{"compound": "Co9Zr2Th", "space_group": "R-3m", "method": "DFT-r2SCAN", "ρ_calc [g/cm^3]": 9.35, "formation energy with respect to competing phases [meV atom⁻¹]": 46, "cohesive energy [eV/atom]": 5.13, "density of states at the Fermi energy [per eV per atom]": 1.03}
{"compound": "spinel Co2CdO4", "method": "r²SCAN+U", "ρ_calc [g/cm^3]": 6.71, "formation energy with respect to competing phases [meV atom⁻¹]": 1}
{"compound": "Ga7AlP8", "space_group": "F-43m", "method": "DFT-r2SCAN", "ρ_calc [g/cm^3]": 3.90, "formation energy with respect to competing phases [meV atom⁻¹]": 2, "cohesive energy [eV/atom]": 3.71}
{"compound": "AuGd", "space_group": "Pm-3m", "method": "DFT-r2SCAN", "ρ_calc [g/cm^3]": 12.40, "formation energy with respect to competing phases [meV atom⁻¹]": 38, "cohesive energy [eV/atom]": 4.57, "density of states at the Fermi energy [per eV per atom]": 0.53}
{"compound": "SrInBi2", "space_group": "P4/mmm", "method": "DFT-r2SCAN", "ρ_calc [g/cm^3]": 8.24, "formation energy with respect to competing phases [meV atom⁻¹]": 90, "cohesive energy [eV/atom]": 2.68, "density of states at the Fermi energy [per eV per atom]": 0.40}
{"compound": "Bi4In3Ba2", "space_group": "Cmce", "method": "r²SCAN+rVV10", "ρ_calc [g/cm^3]": 8.04, "formation energy with respect to competing phases [meV atom⁻¹]": 16, "cohesive energy [eV/atom]": 3.05, "density of states at the Fermi energy [per eV per atom]": 0.43}
{"compound": "W3Sr2O10", "space_group": "C2/m", "method": "r²SCANh", "ρ_calc [g/cm^3]": 7.67, "formation energy with respect to competing phases [meV atom⁻¹]": 93}
{"compound": "nevskite (BiSe)", "space_group": "P-3m1", "method": "DFT (LDA)", "ρ_calc [g/cm^3]": 8.50, "formation energy with respect to competing phases [meV atom⁻¹]": 2, "density of states at the Fermi energy [per eV per atom]": 0.06, "expt.": "density 8.4 g/cm³ (hexagonal)"}
{"compound": "Ga4RhLa", "space_group": "Cmcm", "method": "r²SCAN+rVV10", "ρ_calc [g/cm^3]": 7.66, "formation energy with respect to competing phases [meV atom⁻¹]": 49, "cohesive energy [eV/atom]": 4.40, "density of states at the Fermi energy [per eV per atom]": 0.29}
{"compound": "EuNa2GeS4", "space_group": "I-42m", "method": "DFT-r2SCAN", "ρ_calc [g/cm^3]": 3.49, "formation energy with respect to competing phases [meV atom⁻¹]": 70, "cohesive energy [eV/atom]": 3.82}
{"compound": "Ge2Se3", "space_group": "P2_1/c", "method": "optB86b-vdW", "ρ_calc [g/cm^3]": 4.87, "formation energy with respect to competing phases [meV atom⁻¹]": 91}
{"compound": "antiperovskite Mg3AsN", "space_group": "Pm-3m", "method": "DFT-r2SCAN", "ρ_calc [g/cm^3]": 3.62, "formation energy with respect to competing phases [meV atom⁻¹]": -35, "cohesive energy [eV/atom]": 3.45}
{"compound": "Zr5O2", "space_group": "C2/m", "method": "DFT-r2SCAN", "ρ_calc [g/cm^3]": 6.77, "formation energy with respect to competing phases [meV atom⁻¹]": 31, "cohesive energy [eV/atom]": 6.56, "density of states at the Fermi energy [per eV per atom]": 0.45}
{"compound": "Zr5Sb3O", "space_group": "P6_3/mcm", "method": "DFT-r2SCAN", "ρ_calc [g/cm^3]": 7.87, "formation energy with respect to competing phases [meV atom⁻¹]": 83, "cohesive energy [eV/atom]": 5.55, "density of states at the Fermi energy [per eV per atom]": 0.41}
{"compound": "Hf4Ba5S13", "space_group": "I4/mmm", "method": "r²SCAN+rVV10", "ρ_calc [g/cm^3]": 5.39, "formation energy with respect to competing phases [meV atom⁻¹]": 14, "cohesive energy [eV/atom]": 5.72}
{"compound": "SrRu2", "space_group": "Fd-3m", "method": "DFT-r2SCAN", "ρ_calc [g/cm^3]": 8.25, "formation energy with respect to competing phases [meV atom⁻¹]": 339, "cohesive energy [eV/atom]": 4.45, "density of states at the Fermi energy [per eV per atom]": 0.77}
{"compound": "AgSrGe2", "space_group": "Pnma", "method": "DFT-r2SCAN", "ρ_calc [g/cm^3]": 6.13, "formation energy with respect to competing phases [meV atom⁻¹]": 20, "cohesive energy [eV/atom]": 3.54, "density of states at the Fermi energy [per eV per atom]": 0.26}
{"compound": "BeZnO2", "space_group": "Pna2_1", "method": "r²SCAN+rVV10", "ρ_calc [g/cm^3]": 4.94, "formation energy with respect to competing phases [meV atom⁻¹]": 23, "cohesive energy [eV/atom]": 5.14}
{"compound": "Ni3Y4Li", "space_group": "I4/mmm", "method": "DFT-r2SCAN", "ρ_calc [g/cm^3]": 5.56, "formation energy with respect to competing phases [meV atom⁻¹]": 73, "cohesive energy [eV/atom]": 4.21, "density of states at the Fermi energy [per eV per atom]": 0.73}
{"compound": "NiZr2Ge2", "space_group": "C2/m", "method": "DFT-r2SCAN", "ρ_calc [g/cm^3]": 7.61, "formation energy with respect to competing phases [meV atom⁻¹]": 18, "cohesive energy [eV/atom]": 5.59, "density of states at the Fermi energy [per eV per atom]": 0.57}
{"compound": "Zn3Hf2", "space_group": "Cmcm", "method": "DFT-r2SCAN", "ρ_calc [g/cm^3]": 10.69, "formation energy with respect to competing phases [meV atom⁻¹]": 22, "cohesive energy [eV/atom]": 3.68, "density of states at the Fermi energy [per eV per atom]": 0.63}
{"compound": "In2Rb3Sb2", "space_group": "Immm", "method": "DFT-PBEsol", "ρ_calc [g/cm^3]": 4.29, "formation energy with respect to competing phases [meV atom⁻¹]": 28, "density of states at the Fermi energy [per eV per atom]": 0.32}
{"compound": "Ir2YP", "space_group": "Pnma", "method": "DFT-r2SCAN", "ρ_calc [g/cm^3]": 12.81, "formation energy with respect to competing phases [meV atom⁻¹]": 178, "cohesive energy [eV/atom]": 6.35, "density of states at the Fermi energy [per eV per atom]": 0.71}
{"compound": "Ti2CdO5", "space_group": "Cmcm", "method": "r²SCAN+rVV10", "ρ_calc [g/cm^3]": 4.85, "formation energy with respect to competing phases [meV atom⁻¹]": 62, "cohesive energy [eV/atom]": 6.01}